We ran HSE06 + spin-orbit coupling on the In₀.₂₅Ga₀.₇₅P₀.₃₇₅Sb₀.₆₂₅/AlSb₀.₅₆₂₅P₀.₄₃₇₅ heterojunction on InP(001) and found that its electron barrier from the first layer into the second is 0.081 eV and its calculated first layer's gap is 0.811 eV.

We ran r2SCAN on 193Ir Mössbauer spectroscopy of K₂NaIrF₆ in I4/m and found that its quadrupole splitting (Ir) is 0.14 mm/s, its field gradient Vzz (Ir) is 0.90 ×10²¹ V/m² and its field gradient's asymmetry (Ir) is 0.00.

We ran HSE06 on a random alloy of ZnSn0.25Si0.75P2 in I-42d and found that its calculated gap bowing is 0.09 eV.

When GdNb₂O₆ in P-1 is calculated with r2SCAN, the magnetisation is 0.75 T.

When La₅Mg₄Al₄ in I4/m is calculated with r2SCAN, the quadrupole coupling size (Al) is 4.50 MHz and the highest NQR line (Al) is 1.27 MHz.

When 193Ir Mössbauer spectroscopy of BaMgIrZn₂ in P4/mmm is calculated with r2SCAN, the quadrupole splitting (Ir) is 2.03 mm/s, the field gradient Vzz (Ir) is 13.2 ×10²¹ V/m² and the field gradient's asymmetry (Ir) is 0.00.

We ran r²SCAN with HSE06 band edges on a substitutional Nb impurity at the Hf site (NbHf) in Ca₃HfZr₂N₆ in C2/m (remark: further charges may be stable) and found that its transition level above valence band (+1/0) is 1.41 eV and its transition level below conduction band (+1/0) is 0.00 eV.

We ran r²SCAN+U on BaCuOsO5 in C2/c and found that its field gradient Vzz (Os) is -10.1 ×10²¹ V/m², its field gradient's asymmetry (Os) is 0.81, its quadrupole coupling size (Os) is 210 MHz and its highest NQR line (Os) is 116 MHz.

When Ba₃Pt₂ in R-3m is calculated with r²SCAN+rVV10, the field gradient Vzz (Pt) is -1.79 ×10²¹ V/m² and the field gradient's asymmetry (Pt) is 0.00.

When Sc₂HfZr₄Ti in P4/mmm is calculated with r2SCAN, the Curie Weiss temperature is -271 K.

When Rb2SrP2O6 in C2/m (at 300 K) is calculated with r2SCAN, the four phonon percent of heat carrying phonons scattering is 14 and the tunnelling percent of conductivity is 12.

We ran r2SCAN on the 197Au Mössbauer spectrum of Sr2PtAuN in P4/mmm and found that its quadrupole splitting (Au) is -1.06 mm/s, its field gradient Vzz (Au) is -9.97 ×10²¹ V/m² and its field gradient's asymmetry (Au) is 0.00.

When LaPt₂ (111) deposited on BaMg₂Bi₂ (0001) is calculated with r²SCAN+rVV10 with HSE06 band edges (remark: this method failed a lab check: a barrier's change between two metals on one substrate), the hole barrier is -0.07 eV.

We ran r²SCAN + spin-orbit coupling on Li2CrVSe4 in P2/m and found that its orbital moments (spins along [0.39 0 1], Cr) is 0.005 μB and its orbital moments (spins along b, Cr) is 0.000 μB.

We ran r2SCAN on Zr₆MnFe₅ in Immm and found that its Curie temperature is 715 K, its mean field temperature is 997 K, its Curie Weiss temperature is 979 K and its magnon bandwidth is 450 meV.

When 2H-WSe2 in P63/mmc is calculated with HSE06 + spin-orbit coupling, the undoped Seebeck coefficient (600 K) is -166 μV/K.